Calculated properties

Task: estimate the DFT-r2SCAN result for BaY2S3 (space group P-3m1).
Answer: volume 24 Å³ per atom

Q: What does DFT-PBEsol give for CdMgS₂ (space group Pmn2₁) (uniaxially strained by +1.2% along [001])?
A: The volume is 24 Å³ per atom.

Task: estimate the HSEsol result for Pt₃Cu₂Ge (space group Cmmm) (remark: without LO-TO splitting).
Answer: highest Γ-point phonon frequency 222 cm⁻¹

Q: What does DFT-PBEsol give for LiZrPdAl (space group F-43m)?
A: The Poisson's ratio (Voigt–Reuss–Hill average) is 0.259, the longitudinal sound speed in the polycrystalline material is 5.932 km/s, the transverse acoustic velocity vT in polycrystalline form is 3.382 km/s and the Debye temperature (elastic) is 447.7 K.

Task: estimate the DFT-r2SCAN result for Sr₂ZnSbBi (space group Pmmn).
Answer: enthalpy of formation -0.9 eV per atom

Q: What does DFT (LDA) give for PtAu₂Hg (space group Cmm2)?
A: The electronic density of states near the Fermi level (within about 0.4 eV) is 0.337 states/eV per atom.

Q: What does MS0 give for Ir₂CuGa (space group Fm-3m) (at the lattice parameters of Ir₂CuAl)?
A: The computed energy gap is 0.0 eV.

Task: estimate the DFT-PBEsol result for Cd₂Zn₅Se₇ (space group R3m) (remark: doubtful).
Answer: mean high-frequency relative permittivity 7.608, average lattice thermal conductivity at room temperature 5.313 W/(m·K), in-plane (⊥ c) lattice thermal conductivity at room temperature 5.871 W/(m·K), lattice thermal conductivity in the c direction at room temperature 4.196 W/(m·K), directionally averaged lattice thermal conductivity at room temperature without isotope scattering 5.469 W/(m·K) and orientationally averaged refractive index in the long-wavelength limit 2.758